Simulation summary

r²SCAN+rVV10//rev-vdW-DF2 run on loss of one H atom from adsorbed CHCHCHCHCHO to the Mo(110) surface, leaving CHCCHCHCHO* and H* (remark: not checked against measurements) finished: reaction energy at infinite separation of the adsorbed species = -0.77 eV
rev-vdW-DF2//r²SCAN+rVV10 run on clean Ru(0001) surface, reaction [C4H7O]* + Ru(chd)(CO)3 → [C4H7O]Ru(chd)(CO)2* + CO (Ru(chd)(CO)3 = tricarbonyl(1,3-cyclohexadiene)ruthenium) at a full inhibitor layer of butanal (bound by butanal → C4H7O* + ½ H2; 3.8 per nm²), simulation cell cross-section 1.57 nm² (remark: not checked against measurements) finished: reaction energy from the separated reactants to the adsorbed products = 1.28 eV, ΔE_rxn (separated reactants → separated products) = 1.29 eV